Simulation summary

We ran DFT-r2SCAN on orthorhombic Mg5Rh2Au (Pbam) and found that its plasma frequency is 4.09 eV, its rms Fermi velocity is 4.80 ×10⁵ m/s, its resistivity times mean free path is 15.1 ×10⁻¹⁶ Ω m², its lowest plasma frequency is 3.89 eV, its highest plasma frequency is 4.26 eV and its resistivity times mean free path along best axis is 14.4 ×10⁻¹⁶ Ω m².
We ran DFT-r2SCAN on hexagonal GaTaSe2 (P-6m2) and found that its plasma frequency is 3.40 eV, its rms Fermi velocity is 5.14 ×10⁵ m/s, its resistivity times mean free path is 23.2 ×10⁻¹⁶ Ω m², its lowest plasma frequency is 3.01 eV, its highest plasma frequency is 3.57 eV and its resistivity times mean free path along best axis is 20.9 ×10⁻¹⁶ Ω m².
We ran DFT-r2SCAN on DyCoGe (Pnma) and found that its plasma frequency is 1.63 eV, its rms Fermi velocity is 2.04 ×10⁵ m/s, its resistivity times mean free path is 41.8 ×10⁻¹⁶ Ω m², its lowest plasma frequency is 1.36 eV, its highest plasma frequency is 1.96 eV and its resistivity times mean free path along best axis is 33.9 ×10⁻¹⁶ Ω m².
We ran DFT-r2SCAN on monoclinic Fe5Ni7 (C2/m) and found that its plasma frequency is 5.93 eV, its rms Fermi velocity is 4.80 ×10⁵ m/s, its resistivity times mean free path is 9.95 ×10⁻¹⁶ Ω m², its lowest plasma frequency is 5.79 eV, its highest plasma frequency is 6.07 eV and its resistivity times mean free path along best axis is 9.11 ×10⁻¹⁶ Ω m².
We ran DFT-r2SCAN on hexagonal AuZn3 (P63/mmc) and found that its plasma frequency is 8.45 eV, its rms Fermi velocity is 13.9 ×10⁵ m/s, its resistivity times mean free path is 9.73 ×10⁻¹⁶ Ω m², its lowest plasma frequency is 8.39 eV, its highest plasma frequency is 8.58 eV and its resistivity times mean free path along best axis is 9.39 ×10⁻¹⁶ Ω m².
When tetragonal MgNiPtGa (I-4m2) is calculated with DFT-r2SCAN, the plasma frequency is 6.41 eV, the rms Fermi velocity is 8.74 ×10⁵ m/s, the resistivity times mean free path is 11.3 ×10⁻¹⁶ Ω m², the lowest plasma frequency is 5.09 eV, the highest plasma frequency is 8.45 eV and the resistivity times mean free path along best axis is 6.67 ×10⁻¹⁶ Ω m².
When orthorhombic Sc3ZnC4 (Immm) is calculated with DFT-r2SCAN, the plasma frequency is 2.90 eV, the rms Fermi velocity is 4.05 ×10⁵ m/s, the resistivity times mean free path is 26.2 ×10⁻¹⁶ Ω m², the lowest plasma frequency is 2.66 eV, the highest plasma frequency is 3.25 eV and the resistivity times mean free path along best axis is 23.4 ×10⁻¹⁶ Ω m².
When NbReSi (Ima2) is calculated with DFT-r2SCAN, the plasma frequency is 1.73 eV, the rms Fermi velocity is 2.02 ×10⁵ m/s, the resistivity times mean free path is 38.0 ×10⁻¹⁶ Ω m², the lowest plasma frequency is 1.53 eV, the highest plasma frequency is 1.91 eV and the resistivity times mean free path along best axis is 33.6 ×10⁻¹⁶ Ω m².
When cubic FeRhPtCu (F-43m) is calculated with DFT-r2SCAN, the plasma frequency is 5.09 eV, the rms Fermi velocity is 7.07 ×10⁵ m/s, the resistivity times mean free path is 15.0 ×10⁻¹⁶ Ω m² and the spin polarisation of current is 59 %.
When orthorhombic Mn5Ru6Si (Immm) is calculated with DFT-r2SCAN, the plasma frequency is 2.38 eV, the rms Fermi velocity is 2.23 ×10⁵ m/s, the resistivity times mean free path is 20.6 ×10⁻¹⁶ Ω m², the lowest plasma frequency is 1.89 eV, the highest plasma frequency is 3.04 eV and the resistivity times mean free path along best axis is 13.2 ×10⁻¹⁶ Ω m².
We ran r2SCAN+rVV10 on rhombohedral LaYSe2 (R-3m) and found that its plasma frequency is 5.37 eV, its rms Fermi velocity is 7.48 ×10⁵ m/s, its resistivity times mean free path is 13.5 ×10⁻¹⁶ Ω m², its lowest plasma frequency is 5.30 eV, its highest plasma frequency is 5.51 eV and its resistivity times mean free path along best axis is 12.9 ×10⁻¹⁶ Ω m².
When cubic Dy3Ni6Al2 (Im-3m) is calculated with DFT-r2SCAN, the plasma frequency is 2.23 eV, the rms Fermi velocity is 2.33 ×10⁵ m/s and the resistivity times mean free path is 26.3 ×10⁻¹⁶ Ω m².
When LaPt4Zn2Al (R-3m) is calculated with DFT-r2SCAN, the plasma frequency is 4.79 eV, the rms Fermi velocity is 6.24 ×10⁵ m/s, the resistivity times mean free path is 14.4 ×10⁻¹⁶ Ω m², the lowest plasma frequency is 3.86 eV, the highest plasma frequency is 5.20 eV and the resistivity times mean free path along best axis is 12.3 ×10⁻¹⁶ Ω m².
We ran r2SCAN+U on cubic LaZn3Ti4O12 (Im-3) and found that its plasma frequency is 1.52 eV, its rms Fermi velocity is 2.59 ×10⁵ m/s, its resistivity times mean free path is 56.0 ×10⁻¹⁶ Ω m² and its spin polarisation of current is 100 %.
We ran r2SCAN+rVV10 on rhombohedral La8Ge3PTe4 (R-3m) and found that its plasma frequency is 2.33 eV, its rms Fermi velocity is 5.62 ×10⁵ m/s, its resistivity times mean free path is 51.3 ×10⁻¹⁶ Ω m², its lowest plasma frequency is 2.23 eV, its highest plasma frequency is 2.37 eV and its resistivity times mean free path along best axis is 49.8 ×10⁻¹⁶ Ω m².
We ran DFT-r2SCAN on hexagonal ScRuSi (P-62m) and found that its plasma frequency is 2.45 eV, its rms Fermi velocity is 4.13 ×10⁵ m/s, its resistivity times mean free path is 36.4 ×10⁻¹⁶ Ω m², its lowest plasma frequency is 0.99 eV, its highest plasma frequency is 4.01 eV and its resistivity times mean free path along best axis is 13.9 ×10⁻¹⁶ Ω m².